Simulation summary

We ran HSE on thallium gallium telluride (TlGaTe₂) (space group I4/mcm, #140) and found that its computed smallest valence-to-conduction band separation at the same k-point is 0.92 eV.
We ran r²SCAN on NaCaMgAlSi₄O₁₂ (space group C2, #5) and found that its shear elastic modulus is 81 GPa and its Young's modulus is 201 GPa.
We ran r²SCAN on hafnium zinc carbide (Hf₂ZnC) (space group P6₃/mmc, #194) and found that its net magnetization is 0.00 μB per atom.
When FeCo14Ga (space group Cmmm) is calculated with r²SCAN, the atomic volume is 11.2 Å³ per atom.
When Sc₂InAl intermetallic (space group Fm-3m, #225) is calculated with r²SCAN, the net magnetization is 0.00 μB per atom.
We ran HSE on lanthanum magnesium manganese oxide (La₂MgMnO₆) (space group R-3, #148) and found that its E_form is -2.95 eV/atom.
When Rb2AgAs (space group Cmcm) is calculated with HSE06 with spin-orbit coupling, the computed band gap is 1.70 eV.
We ran r²SCAN on SrCaYRuO₆ (space group P2₁, #4) and found that its atomic volume is 13.2 Å³ per atom.
When scandium titanium nitride (Sc₂TiN₃) (space group P-3m1, #164) is calculated with r²SCAN, the E_form is -2.10 eV/atom.
We ran LAK on chalcopyrite MgSiP₂ (space group I-42d, #122) and found that its net magnetization is 0.00 μB per atom.
When sodium barium antimonide (Na₄BaSb₂) (space group R-3m, #166) is calculated with the RPA on the bulk modulus (on PBEsol's orbitals), the random phase approximation (RPA) bulk modulus B is 25.5 GPa.
We ran HSE on Cd3ZnSe4 (space group P-43m) and found that its computed band gap is 1.70 eV.